## C$_{13}$H$_{20}$Cl$_2$N$_2$Ru (space group Cc)
r2SCAN+rVV10 results
hole mass (along c): 3.9 m_e

## Cd$_4$MnTe$_5$ (space group I$\bar{4}$)
r2SCAN+rVV10 results
hole mass (in the ab plane): 0.94 m_e
hole mass (along c): 0.73 m_e

## ordered Mg$_{0.5}$Cd$_{0.5}$S (space group P4/mmm)
r²SCAN results
hole mass (in the ab plane): 0.78 m_e
hole mass (along c): 0.31 m_e

## PtBr$_4$ (space group P2/c)
r2SCAN+rVV10 results
hole mass (at 15° from c): 1.0 m_e
hole mass (along b): 1.9 m_e
hole mass (at 15° from the normal to the bc plane): 2.6 m_e

## Cs$_2$CoP$_4$O$_{12}$ (space group P2$_1$/c)
r2SCAN+U results
hole mass (along c): 22 m_e

## InAlS3 (space group Cmc21)
r2SCAN+rVV10 results
hole mass (along b): 0.85 m_e
hole mass (along a): 1.3 m_e
hole mass (along c): 3.4 m_e

## CsTbCdCl$_6$ (space group P312)
r2SCAN+rVV10 results
hole mass (in the ab plane): 9.8 m_e
hole mass (along c): 14 m_e

## Y$_2$AlF$_9$ (space group P$\bar{3}$m1)
r²SCAN results
hole mass (in the ab plane): 4.8 m_e
hole mass (along c): 5.5 m_e

## Li$_4$TbY$_3$S$_8$ (space group R$\bar{3}$m)
r²SCAN results
hole mass (in the ab plane): 2.3 m_e
hole mass (along c): 0.45 m_e

## CsYGe$_2$Cl$_8$ (space group P$\bar{1}$)
r2SCAN+rVV10 results
hole mass (at 7° from [110]): 1.8 m_e
hole mass (at 8° from [1−10]): 5.9 m_e
hole mass (at 6° from the normal to the ab plane): 8.6 m_e

## FrCuUSe$_3$ (space group Cmcm)
r2SCAN+rVV10 results
hole mass (along c): 3.5 m_e
hole mass (along a): 4.8 m_e

## YAuSe$_2$ (space group Ama2)
r²SCAN results
hole mass (along c): 0.16 m_e
hole mass (along a): 1.2 m_e
hole mass (along b): 2.7 m_e

## Ag$_2$HgSiS$_4$ (space group Pmn2$_1$)
r²SCAN results
hole mass (along a): 0.54 m_e
hole mass (along b): 1.4 m_e
hole mass (along c): 2.2 m_e

## K2W3O9(TeO3) (space group P21/c)
r²SCAN results
hole mass (at 3° from the normal to the ab plane): 5.0 m_e
hole mass (along b): 7.8 m_e
hole mass (at 3° from a): 14 m_e

## Ca2GeAs2 (space group P21/c)
r²SCAN results
hole mass (at 4° from the normal to the ab plane): 0.96 m_e
hole mass (at 4° from a): 2.1 m_e
hole mass (along b): 3.3 m_e

## Cs2GaTiCl6 (space group Immm)
r2SCAN+U+rVV10 results
hole mass (along c): 15 m_e
hole mass (along a): 31 m_e
hole mass (along b): 33 m_e

## C14H10AgN5O3S2 (space group #13)
r2SCAN+rVV10 results
hole mass (along a): 5.2 m_e
hole mass (along b): 48 m_e

## Ca$_2$Bi$_2$O$_2$Se$_3$ (space group C2/m)
r²SCAN results
hole mass (at 14° from the normal to the bc plane): 0.19 m_e
hole mass (along b): 0.46 m_e
hole mass (at 14° from c): 1.3 m_e

## La2ScRhO6 (space group P21/c)
r²SCAN results
hole mass (along b): 3.1 m_e
hole mass (at 7° from c): 3.9 m_e
hole mass (at 7° from the normal to the bc plane): 4.8 m_e

## CaZn2TcN4 (space group Pmn21)
r²SCAN results
hole mass (along c): 1.2 m_e
hole mass (along b): 1.8 m_e
hole mass (along a): 2.7 m_e

## BaGe$_2$O$_2$N$_2$ (space group Pbcn)
r²SCAN results
hole mass (along c): 1.5 m_e
hole mass (along a): 1.8 m_e
hole mass (along b): 3.0 m_e

## Cl2H2Mn (space group C2/m)
r2SCAN+U+rVV10 results
hole mass (along b): 1.9 m_e
hole mass (along a): 1.9 m_e

## C$_{11}$H$_{15}$ClN$_4$O$_2$ (space group P$\bar{1}$)
r2SCAN+rVV10 results
hole mass (at 4° from b): 3.0 m_e
hole mass (at 18° from c): 7.3 m_e
hole mass (at 13° from the normal to the bc plane): 11 m_e

## Ca2SnVO6 (space group P21/c)
r2SCAN+U results
hole mass (at 21° from the normal to the bc plane): 3.4 m_e
hole mass (along b): 4.9 m_e